Simulation summary

According to LDA, wurtzite Al0.75Sc0.25N with Si on 6.25% of the cation sites and compensating vacancies on 2.08% of the cation sites ((0001) film at -2% biaxial strain, one quasi-random Al32Sc12Si3N48 cell, uniform polarization reversal through the layered hexagonal structure) (remark: not checked against measurements) has a switching barrier of 380.6 meV per formula unit, an energy of the reversed state relative to the start, with the dopants left in place of -2.8 meV per formula unit and a spontaneous polarization (half the charge switched along c) of 128.3 μC/cm². According to PBEsol, the Mo_n cluster (n = 3) on silylated α-cristobalite SiO2(101) (OSiMe3 coverage 2.4 nm⁻², OH coverage 2.4 nm⁻²) (unreacted with the surface) (remark: the same calculation in r2SCAN+rVV10 missed its lab check; may include a change of the surface itself; an atom lies within the surface; the two forms lie at unlike depths, so it's no preference of shape; rests on an intact structure that is metastable against reacting with the surface; the program warned about an electronic state) has an energy of the heaped or upright form less the flat-lying form of -0.34 eV. According to HSE06, Zn on Al's site next to interstitial H in alpha-Al2O3 (R-3c) (net spin 0 μB at charge 0 and 1 μB at charge -1, in a metastable form at charge 0) (remark: one charge is never the lowest (negative U); from an extrapolated curve; such values missed their lab check) has a relaxation energy (charge -1, from the geometry of charge 0) of 3.62 eV. At the r²SCAN with a full core hole level, an O atom (neighbours Ga at 1.83 Å (which has 4 O), Zn at 1.96 Å (4 O), Zn at 1.99 Å (4 O), Zn at 2.44 Å (5 O)) in a-GaZnO (Ga:Zn = 1:5) (melt-quench model no. 7, without defects, 1 eV smearing, energy calibration from the experimental ZnO peak position) (remark: not checked against measurements; a learned potential made the glass) shows a peak cross-section of the O K-edge absorption (1st of 2 peaks) of 0.97 Mb and a peak cross-section of the O K-edge absorption (2nd of 2 peaks) of 0.84 Mb. At the RPBE + defect scattering theory level, carbon in an interstitial position complexed with a vacant lutetium site in Al3Lu (Pm-3m) (remark: not checked against measurements) shows a residual resistivity in the dilute limit of 20.1 μΩ cm per at.%. At the HISS level, a cobalt substitutional on aluminum in AlN (overall spin moment 3 μB when the defect charge is -1, 2 μB when it is -2) shows a mass-weighted displacement ΔQ between the charge states (-1/-2) of 0.95 amu^½ Å and a largest displacement of an atom between the charge states (-1/-2) of 0.13 Å. According to LAK on r²SCAN geometries, an O atom (bonded to 3 In; 3.48 Å from the defect) at an O vacancy holding one H (charge -1; as H on metal; the missing O was bonded to 1 In, 1 Ga and 1 Zn; nearest metals Ga at 1.5 Å, In at 1.9 Å, Zn at 2.4 Å, Ga at 3.4 Å and Ga at 3.6 Å) in amorphous In-Ga-Zn-O (In:Ga:Zn = 2:1:1) (remark: such values missed their lab check; a learned potential made the glass; it may ionize in a larger cell; metals trap two of the electrons, and in HSE06 such forms are almost never as stable as charge +1) has a quadrupole coupling C_Q of ¹⁷O of 3.31 MHz. At the HSE06 ΔSCF on r²SCAN geometries level, an O atom (neighbours In at 2.21 Å (which has 5 O), In at 2.29 Å (5 O), In at 2.31 Å (5 O), In at 2.39 Å (5 O); 1.84 Å from the defect) at an O vacancy (charge +2; the missing O was bonded to 4 In and 1 Zn; nearest metals In at 2.3 Å, In at 2.3 Å, Zn at 2.4 Å, In at 2.4 Å and In at 2.5 Å) in a-InZnO (In:Zn = 2:1) (remark: not checked against measurements; a learned potential made the glass; without the cell's charged background, about 0.2 eV higher per unit of positive charge) shows a core-level O 1s binding-energy shift (relative to its element's mean in the defect-free film) of 0.51 eV. According to r²SCAN+rVV10, a polar Pca2_1 Hf0.5Zr0.5O2(001) slab between the (110) faces of two molybdenum electrodes shorted together (8 cation planes thick, ordered alloy, bcc Mo strained to fit the film, abrupt single-domain model, polarization counted from cubic fluorite, with W in place of the metal of the electrode's first plane at its top interface, polarized away from the top interface, at the interface that the polarization points away from) (remark: not checked against measurements) has a distance from the film's outermost cations to the electrode's first plane of 2.79 Å, a buckling of the electrode's first plane of 0.26 Å, a Bader charge of the nearer half of the electrode of 3.24 e/nm², a mean Bader charge of the film's outermost O of -1.26 e and a greatest height of the film's O beyond its outermost cations of 1.48 Å. At the ωB97M-V//PBE0-D3(BJ) level, the gas-phase reaction Ru(CO)4(NMe3) → Ru(CO)4 + NMe3 (remark: this method missed its lab check) shows a Gibbs energy of reaction at 500 K and 1 bar of 7 kJ/mol. At the PBEsol ΔSCF on r²SCAN+rVV10 geometries level, a Si atom (in C8H20N2Si; bonded to 2 N, and to 2 Ir of the surface) of reacted SiH2(NEt2)2 (split into C8H20N2Si (on Ir) and 2 × H (on Ir)) on bare Ir(111) (coverage 0.63 per nm²) (remark: its lab check passed, but had no case like this; other products may be lower) shows a core-level Si 2p3/2 binding energy (from the Fermi level, calibrated to one measured line) of 100.31 eV. According to ωB97M-V/SMD//B3LYP-D4, H3PO4-mediated Si–N bond cleavage in the Si(NH2)3-NH2 cluster model of SiN_x in water (1 extra explicit H2O, etchant concentration 1 mol/L, stepwise via adduct) (remark: this method missed its lab check) has a Gibbs energy of the reactant complex relative to the separated reactants (25 °C) of -24.4 kJ/mol, a Gibbs energy of the first transition state relative to the separated reactants (Si-O forms and H transfer, 25 °C) of -4.5 kJ/mol, a Gibbs energy of the intermediate relative to the separated reactants (adduct, 25 °C) of -89.7 kJ/mol, a Gibbs energy of the second transition state relative to the separated reactants (Si-N breaks, 25 °C) of -52.1 kJ/mol and a Gibbs energy of the product complex relative to the separated reactants (25 °C) of -127.0 kJ/mol. According to r²SCAN+rVV10, a short-circuited TiN(111)/HfO2(001)/TiN(111) capacitor with a polar Pca2_1 film and Ti-terminated electrodes (8 cation planes thick, rock-salt TiN strained to fit the film, abrupt single-domain model, polarization counted from cubic fluorite, with 1/2 O removed for each outermost cation at its top interface, polarized away from the top interface) (remark: not checked against measurements) has an out-of-plane electric field in the film (negative if it opposes the polarization) of 0.1 MV/cm. At the PBEsol ΔSCF on r²SCAN+rVV10 geometries level, a surface Ga atom (bonded to 3 As, and to Cl of the adsorbate; 0.3 Å below the adsorbate-free surface's top heavy atom) beside the adsorbed product of the step TiCl4 → TiCl3* + Cl* on clean (110)-oriented GaAs surface (at a coverage of 0.74/nm²) (remark: its lab check passed, but had no case like this; its calibration, in a metal, may not carry over; the product may have lower forms) shows a core-level Ga 2p3/2 binding energy (from the vacuum level of the adsorbate-free surface, calibrated to one measured line) of 1121.77 eV. According to r²SCAN with semicore states, an O atom (bonded to 3 In at 2.08 to 2.14 Å) in amorphous In-Ga-Zn oxide (In:Ga:Zn = 2:3:1) (defect-free, quenched sample 7) (remark: such values missed their lab check; a learned potential made the glass) has a quadrupole coupling C_Q of ¹⁷O of 4.36 MHz. At the r2SCAN level, GeTe (R3m) (polar rhombohedral structure, in shear on (01-1-1) along [10-11], other stresses relaxed) shows a strain energy (at 1.4% shear strain) of 0.4 meV/atom, a strain energy (at 2.4% shear strain) of 1.2 meV/atom, a strain energy (at 3% shear strain) of 1.9 meV/atom, a strain energy (at 3.5% shear strain) of 2.6 meV/atom and a strain energy (at 3.9% shear strain) of 3.3 meV/atom. At the HSE06 level, Si on Hf's site next to Zr on Hf's site in HfO2 (Pca21) (charge -1, spin 1/2, about C1 symmetry, nucleus: O with 3 Hf at 2.08 to 2.14 Å, 2.61 Å from the atom with the most spin) (remark: the electron may be partly the host's own) shows a net p spin on the atom (in its PAW sphere) of 0.023 electrons. At the DLPNO-CCSD(T)/CBS//B3LYP-D4 plus ωB97M-V/SMD solvation level, the aqueous oxidation of the Si-H bond of SiF3-H by ClO⁻ (3 further explicit waters, etchant at 1 mol/L, multistep oxidation) (remark: this method missed its lab check; only the oxidant's O transfer was searched, and its Cl transfer may be much faster) shows a Gibbs energy barrier at 25 °C (largest rise from the reactants or any minimum reached first, even off the path) of 64.8 kJ/mol and a log10 of the Eyring rate per bond in s⁻¹ (25 °C, 1 mol/L of etchant) of 1.4. According to transition-state theory on RPBE//r²SCAN+rVV10, the reaction O-TiCl3* + H2O → O-TiCl2(OH)* + HCl (co-reactant's ligand exchange; following O-H* + TiCl4 → O-TiCl3* + HCl; the grafted Ti is bonded to two O and one OH of the surface) on amorphous Ta2O5 with 4.7 OH per nm² (1.27 nm² cell) (remark: r2SCAN+rVV10 missed its lab check on barriers; a higher saddle may lie on the way; one patch of a glass that a learned potential made; the barrier may be largely the molecule's release from another site) has a log10 of the rate of crossing the barrier in s⁻¹ (from the gas at 1 Torr, per free site, 100 °C) of -3.3, a log10 of the rate of crossing the barrier in s⁻¹ (from the gas at 1 Torr, per free site, 200 °C) of -2.2, a log10 of the rate of crossing the barrier in s⁻¹ (from the gas at 1 Torr, per free site, 300 °C) of -1.4, a log10 of the rate of crossing the barrier in s⁻¹ (from the gas at 1 Torr, per free site, 400 °C) of -0.8, a log10 of the rate constant of crossing the barrier in s⁻¹ (from the adsorbed state, 100 °C) of 3.1 and a log10 of the rate constant of crossing the barrier in s⁻¹ (from the adsorbed state, 200 °C) of 5.1. At the transition-state theory on ωB97M-V//r²SCAN+rVV10 level, the ligand transfer F* + BCl3 → Cl* + BFCl2, which hands Cl to a top Li atom (originally bonded to 5 F) on LiF(100) (1.18 nm² cell) (remark: r2SCAN+rVV10 missed its lab check on barriers; a lower path may exist; the saddle may be that of another motion) shows a log10 of the rate of crossing the barrier in s⁻¹ (from the gas at 1 Torr, per free site, 150 °C) of 3.6, a log10 of the rate of crossing the barrier in s⁻¹ (from the gas at 1 Torr, per free site, 250 °C) of 3.1, a log10 of the rate of crossing the barrier in s⁻¹ (from the gas at 1 Torr, per free site, 350 °C) of 2.9, a log10 of the rate constant of crossing the barrier in s⁻¹ (from the adsorbed state, 150 °C) of 6.0, a log10 of the rate constant of crossing the barrier in s⁻¹ (from the adsorbed state, 250 °C) of 7.3 and a log10 of the rate constant of crossing the barrier in s⁻¹ (from the adsorbed state, 350 °C) of 8.1. According to r2SCAN, an In atom (bonded to 5 O; 2.70 Å from the defect) at interstitial H (charge +1; as a hydroxyl; nearest metals Zn at 2.5 Å, Zn at 2.5 Å, In at 2.7 Å, In at 2.7 Å and In at 2.7 Å) in amorphous In-Ga-Zn-O (In:Ga:Zn = 1:1:2) (remark: such values missed their lab check, which had only other elements; a learned potential made the glass; includes a lasting rearrangement of the glass) has a quadrupole coupling C_Q of ¹¹⁵In of -259 MHz and a field-gradient asymmetry η of 0.71. At the HSE06 level, a magnesium substitutional on zinc complexed with a tin substitutional on zinc in ZnO (charge +1, spin 1/2, about Cs symmetry, nucleus: O with 1 Sn at 2.02 Å and 3 Zn at 2.04 to 2.05 Å, 2.02 Å from the atom with the most spin, mean of 2 alike) (remark: probably depends on the cell's size) shows a net p spin on the atom (in its PAW sphere) of 0.045 electrons. At the HSE06 level, Al on B's site next to Be on B's site in h-BN (P63/mmc) (at the measured lattice, charge +1, spin 1, about C1 symmetry, nucleus: B with 3 N at 1.42 to 1.44 Å, 3.18 Å from the atom with the most spin) (remark: in a test radical the isotropic part was over 25% off the all-electron value) shows an isotropic ¹¹B hyperfine coupling a of -11.1 MHz and an axial ¹¹B hyperfine coupling b (A∥ = a + 2b) of -1.83 MHz. At the r²SCAN+rVV10 level, an individual Au adatom at the Os(0001) B-step with triangular microfacets (remark: this method missed its lab check on barriers) shows a hopping barrier on the upper terrace of 0.150 eV, a hopping barrier along the step's foot of 0.444 eV, a barrier for descending the step by a hop, from its upper edge of 0.314 eV and a Ehrlich-Schwoebel barrier by a hop (descent saddle less terrace saddle) of 0.044 eV. At the r²SCAN+rVV10 level, an O vacancy near the a-SiO2/monolayer-MoS2 interface (distance to interface 1 = 6.1 Å, in a-SiO2, Si coordination number 2) (remark: one site in one model; shallow levels aren't counted) shows a stable charge with the Fermi level at the VBM of monolayer MoS2 of 2 e and a stable charge with the Fermi level at the CBM of monolayer MoS2 of 0.00 e. At the r²SCAN+rVV10//rev-vdW-DF2 level, the reaction Ti(C6H6)2(g) → TiC(s) + 8 C(s) + 3 CH4(g) (remark: this method missed its lab check, putting depositions too far uphill) shows an electronic reaction energy of -5.92 eV, a reaction free energy with each gas at 1 bar (200 °C) of -7.07 eV, a reaction free energy with each gas at 1 bar (300 °C) of -7.28 eV and a reaction free energy with each gas at 1 bar (400 °C) of -7.48 eV. At the r²SCAN+rVV10 level, the etch step *In + *OH + HF(g) + H2O(g) → *In-F + H2O(g) + H2O(g) (HF turning OH into H2O, with H2O as the proton's relay) on hydroxylated bixbyite In2O3(111), with 3.4 bridging OH per nm² (1.78 nm² cell) shows a highest occupied level of the slab (before the step, relative to vacuum) of -5.77 eV, a lowest unoccupied level of the slab (before the step, relative to vacuum) of -4.04 eV, a highest occupied level of the slab (after the step, with any gaseous product gone, relative to vacuum) of -6.02 eV and a lowest unoccupied level of the slab (after the step, with any gaseous product gone, relative to vacuum) of -4.28 eV. According to HISS, an O vacancy near the interface of HfO2/SiO2 on Si(001) (0.1 Å into the amorphous SiO2 from interface 3, the second interface of SiO2 with HfO2, at a site bonded to 3 Hf, Fermi level at the VBM of Si, against O2 molecules) (remark: one site in one model; not checked against measurements) has a formation energy (charge +1) of 5.82 eV and a formation energy (charge 0) of 6.35 eV. At the BEEF-vdW on rescaled rev-vdW-DF2 geometries level, subsurface interstitial N under the Al/Ni-terminated NiAl(110) surface (the most weakly bound atom of an adsorbed layer of 5.7 N atoms/nm² (4 per cell), with the others left on the surface, most stable site 2.15 to 4.3 Å deep) (remark: the same calculation in rev-vdW-DF2 missed its lab check on pure metals) shows an energy relative to N on the surface of 0.60 eV. At the r²SCAN+rVV10//rev-vdW-DF2 level, the reaction Ti(CH3NCH2)(N(CH3)2)2(Cp)* → Ti(N(CH3)2)2(Cp)* + CH3NCH2* on Si/Ti-terminated C54-TiSi2(131) (axes a < b < c) (remark: the same calculation in rev-vdW-DF2 missed its lab check; a bond is so stretched that an adsorbate may be little more than its pieces; the barrier may be too low, as DFT didn't follow the whole path; an earlier saddle may be higher) shows an activation barrier from the adsorbed reactant of 0.36 eV. At the RPBE//r²SCAN+rVV10 level, the etch step *Ga + *PH2 + HF(g) → *Ga-F + PH3(g) (HF turning PH2 into PH3; once the site has reacted with 2 HF) on (110) face of GaP with no preadsorbed species (in-plane cell area of 1.25 nm²) (remark: not checked against measurements) shows an adsorption energy before reaction (negative if bound) of -0.31 eV, a reaction energy (from the separated reactants to the separated products) of 0.10 eV, a reaction energy (from the separated reactants to the separated products, at the best site found) of -0.24 eV and a reaction energy (from the separated reactants to the adsorbed products, before desorption) of -0.19 eV. According to r2SCAN, an In atom (bonded to 6 O; 3.16 Å from the defect) at interstitial H (charge +1; as a hydroxyl; nearest metals Ga at 2.5 Å, In at 2.7 Å, In at 2.7 Å, Ga at 2.8 Å and In at 3.1 Å) in a-InGaO (In:Ga = 1:1) (remark: not checked against measurements; a learned potential made the glass; without the cell's charged background, about 0.2 eV higher per unit of positive charge; with the core hole its sign may differ) has an initial-state In 1s binding-energy shift (relative to its element's mean in the defect-free film) of -0.38 eV and an initial-state In 1s binding-energy shift (relative to the same atom without the defect) of 0.02 eV.